At the ωB97X-D3(BJ) level, the transition state of the gas-phase ligand exchange Rh(CH2CHCH2)3 + Si2H6 → RhH(CH2CHCH2)2 + CH2CHCH2SiH2SiH3 (singlet path) shows a magnitude of the imaginary wavenumber of 188 cm-1, a length of the additional Rh-Si bond between the two reactants of 2.51 Å, a MBO of the extra Rh–Si bond between the two reactants of 0.40 and a sum of Hirshfeld atomic charges Σq over the fragment from reactant 1 of 0.16 e.

At the ωB97X-D3(BJ) level, the transition state of the gas-phase oxygen transfer MoO2F2 + CO → MoOF2 + CO2 (singlet path) shows a magnitude of the imaginary wavenumber of 551 cm-1, a length of the additional Mo-C bond between the two reactants of 2.07 Å, a MBO of the extra Mo–C bond between the two reactants of 0.68 and a sum of Hirshfeld atomic charges Σq over the fragment from reactant 1 of 0.00 e.

According to ωB97X-D3(BJ), the transition state of the gas-phase ligand exchange MoCp2Cl2 + AlH3 → MoHCp2Cl + AlH2Cl (singlet path) has a magnitude of the imaginary wavenumber of 582 cm-1, a length of the additional Mo-Al bond between the two reactants of 3.59 Å, a MBO of the extra Mo–Al bond between the two reactants of 0.14 and a sum of Hirshfeld atomic charges Σq over the fragment from reactant 1 of 0.36 e.

According to ωB97X-D3(BJ), the transition state of the gas-phase ligand exchange CoCp2 + AlH3 → CoHCp + AlH2Cp (doublet path, step 1 of 2) has a magnitude of the imaginary wavenumber of 304 cm-1, a length of the additional Co-Al bond between the two reactants of 2.89 Å, a MBO of the extra Co–Al bond between the two reactants of 0.15, a sum of Hirshfeld atomic charges Σq over the fragment from reactant 1 of 0.26 e and a sum of atomic spin populations over the first reactant of 0.99.

At the ωB97X-D3(BJ) level, the transition state of the gas-phase oxygen transfer MoO3 + CO → MoO2 + CO2 (on the singlet surface) shows a magnitude of the imaginary wavenumber of 440 cm-1, a length of the additional Mo-C bond between the two reactants of 2.08 Å, a MBO of the extra Mo–C bond between the two reactants of 0.69 and a sum of Hirshfeld atomic charges Σq over the fragment from reactant 1 of -0.01 e.

According to ωB97X-D3(BJ), the transition state of the gas-phase silylation ZrCl4 + Si2H6 → Zr(SiH3)Cl3 + SiH3Cl (singlet path) has a magnitude of the imaginary wavenumber of 199 cm-1, a length of the additional Zr-Si bond between the two reactants of 2.83 Å, a MBO of the extra Zr–Si bond between the two reactants of 0.34, a length of the additional Zr-H bond between the two reactants of 2.24 Å, a MBO of the extra Zr–H bond between the two reactants of 0.18 and a sum of Hirshfeld atomic charges Σq over the fragment from reactant 1 of -0.08 e.

According to ωB97X-D3(BJ), the transition state of the gas-phase reaction Hf(CH3)2Cp2 + C6H5OH → Hf(OC6H5)(CH3)Cp2 + CH4 (singlet path; second reactant: a molecular model of a phenolic hydroxyl; surface modeled: an oxidised carbon mask, or a resist) has a magnitude of the imaginary wavenumber of 726 cm-1 and a sum of Hirshfeld atomic charges Σq over the fragment from reactant 1 of 0.04 e.

According to ωB97X-D3(BJ), the saddle point for the gas-phase MoOF4 + BCl3 → Mo(BCl2O)ClF4 addition (S = 0 pathway, step 1 of 2) has a magnitude of the imaginary wavenumber of 237 cm-1 and a sum of Hirshfeld atomic charges Σq over the fragment from reactant 1 of -0.02 e.

At the ωB97X-D3(BJ) level, the transition state of the gas-phase reaction Ru(tmm)(CO)2 + Si(OH)(NH2)3 → RuH(OSi(NH2)3)(tmm)(CO)2 (singlet path; second reactant: a molecular model of a silanol on nitride; surface modeled: silicon nitride; tmm: trimethylenemethane) shows a magnitude of the imaginary wavenumber of 889 cm-1, a length of the additional C-H bond between the two reactants of 1.85 Å, a MBO of the extra C–H bond between the two reactants of 0.18 and a sum of Hirshfeld atomic charges Σq over the fragment from reactant 1 of 0.26 e.

According to ωB97X-D3(BJ), the transition state of the gas-phase ligand exchange WH2Cp2 + AlCl3 → WHCp2Cl + AlHCl2 (on the singlet surface) has a magnitude of the imaginary wavenumber of 342 cm-1, a length of the additional W-Al bond between the two reactants of 3.48 Å, a MBO of the extra W–Al bond between the two reactants of 0.18 and a sum of Hirshfeld atomic charges Σq over the fragment from reactant 1 of 0.44 e.

At the ωB97X-D3(BJ) level, the transition state of the gas-phase reaction HfCpCl3 + SiH3OH → Hf(OSiH3)Cl3 + CpH (singlet path; second reactant: a molecular model of a lone silanol, in its smallest model; surface modeled: silica) shows a magnitude of the imaginary wavenumber of 1176 cm-1 and a sum of Hirshfeld atomic charges Σq over the fragment from reactant 1 of 0.05 e.

At the ωB97X-D3(BJ) level, the transition state of the gas-phase oxidative addition IrH(CO)3 + NH3 → IrH2(NH2)(CO)3 (singlet path) shows a magnitude of the imaginary wavenumber of 1412 cm-1 and a sum of Hirshfeld atomic charges Σq over the fragment from reactant 1 of 0.05 e.

At the ωB97X-D3(BJ) level, the transition state of the gas-phase reaction Mo(MeCp)(CO)2(NO) + Si(NH2)4 → Mo(NH2)(CO)2(NO) + Si(NH2)3(cyclo[C(CH3)CHCHCHCH]) (singlet path, step 2 of 2; second reactant: a molecular model of an amino group; surface modeled: silicon nitride) (remark: another of the model's groups binds in the highest saddle, which may lie too low) shows a magnitude of the imaginary wavenumber of 53 cm-1, a length of the additional Mo-N bond between the two reactants of 2.29 Å, a MBO of the extra Mo–N bond between the two reactants of 0.40 and a sum of Hirshfeld atomic charges Σq over the fragment from reactant 1 of 0.03 e.

At the ωB97X-D3(BJ) level, the transition state (TS) of MoF6(g) + SiH(NH2)3(g) → MoHF5(g) + SiF(NH2)3(g) (singlet path; second reactant: a molecular model of a hydride on nitride; surface modeled: silicon nitride) shows a magnitude of the imaginary wavenumber of 126 cm-1, a length of the additional Mo-Si bond between the two reactants of 3.11 Å, a MBO of the extra Mo–Si bond between the two reactants of 0.23 and a sum of Hirshfeld atomic charges Σq over the fragment from reactant 1 of -0.22 e.

According to ωB97X-D3(BJ), the transition state of the gas-phase oxidative addition RhCl(CO) + H2O → RhH(OH)Cl(CO) (singlet path) has a magnitude of the imaginary wavenumber of 1014 cm-1 and a sum of Hirshfeld atomic charges Σq over the fragment from reactant 1 of 0.13 e.

At the ωB97X-D3(BJ) level, the activated complex through which H2 oxidatively adds to Ru(CO)3 in the gas phase to yield RuH2(CO)3 (S = 0 pathway, step 2 of 2) shows a magnitude of the imaginary wavenumber of 275 cm-1 and a sum of Hirshfeld atomic charges Σq over the fragment from reactant 1 of -0.07 e.

According to ωB97X-D3(BJ), the MoOCl4 + Al(CH3)3 → MoO(CH3)Cl3 + Al(CH3)2Cl ligand-exchange transition state in the gas phase (S = 0 pathway, step 2 of 2) has a magnitude of the imaginary wavenumber of 109 cm-1 and a sum of Hirshfeld atomic charges Σq over the fragment from reactant 1 of 0.00 e.

At the ωB97X-D3(BJ) level, the transition state of the gas-phase abstraction Ir(EtCp)(cod) + CH3 → Ir(cyclo[C(CHCH3)CHCHCHCH])(cod) + CH4 (doublet path; cod: 1,5-cyclooctadiene) shows a magnitude of the imaginary wavenumber of 1710 cm-1, a sum of Hirshfeld atomic charges Σq over the fragment from reactant 1 of 0.02 e and a sum of atomic spin populations over the first reactant of 0.47.

At the ωB97X-V level, the transition state of the gas-phase reaction MoOCl4 + Si(OH)2(OSiH3)2 → Mo(OSi(OH)(OSiH3)2)(OH)Cl4 (singlet path; second reactant: a molecular model of a geminal silanol; surface modeled: silica) shows a magnitude of the imaginary wavenumber of 1177 cm-1 and a sum of Hirshfeld atomic charges Σq over the fragment from reactant 1 of 0.08 e.

According to ωB97X-D3(BJ), the transition state of the gas-phase ligand exchange Rh(CH2CHCHCH2)Cp + AlH3 → RhH(CH2CHCHCH2) + AlH2Cp (S = 0 pathway, step 1 of 2) has a magnitude of the imaginary wavenumber of 221 cm-1, a length of the additional Rh-Al bond between the two reactants of 2.98 Å, a MBO of the extra Rh–Al bond between the two reactants of 0.18 and a sum of Hirshfeld atomic charges Σq over the fragment from reactant 1 of 0.28 e.

At the ωB97X-D3(BJ) level, the SiCl4 + BH3 → SiHCl3 + BH2Cl ligand-exchange transition state in the gas phase (on the singlet surface) shows a magnitude of the imaginary wavenumber of 119 cm-1, a length of the additional Si-B bond between the two reactants of 2.32 Å, a MBO of the extra Si–B bond between the two reactants of 0.24 and a sum of Hirshfeld atomic charges Σq over the fragment from reactant 1 of 0.11 e.

According to ωB97X-V, the WOCl4 + Zn(C2H5)2 → WO(C2H5)Cl3 + Zn(C2H5)Cl ligand-exchange transition state in the gas phase (on the singlet surface) has a magnitude of the imaginary wavenumber of 41 cm-1, a length of the additional Cl-Zn bond between the two reactants of 2.51 Å, a MBO of the extra Cl–Zn bond between the two reactants of 0.30 and a sum of Hirshfeld atomic charges Σq over the fragment from reactant 1 of -0.03 e.

At the ωB97X-D3(BJ) level, the transition state of the gas-phase protolysis Mo(CH2CHCH2)Cp(CO)2 + N2H4 → Mo(NH2NH)Cp(CO)2 + CH3CHCH2 (singlet path) shows a magnitude of the imaginary wavenumber of 928 cm-1 and a sum of Hirshfeld atomic charges Σq over the fragment from reactant 1 of 0.06 e.

At the ωB97X-D3(BJ) level, the TS of the silylation NbF5(g) + Si2H6(g) → Nb(SiH3)F4(g) + SiH3F(g) (on the singlet surface) shows a magnitude of the imaginary wavenumber of 256 cm-1, a length of the additional Nb-Si bond between the two reactants of 3.15 Å, a MBO of the extra Nb–Si bond between the two reactants of 0.18, a length of the additional Nb-H bond between the two reactants of 2.08 Å, a MBO of the extra Nb–H bond between the two reactants of 0.30 and a sum of Hirshfeld atomic charges Σq over the fragment from reactant 1 of -0.16 e.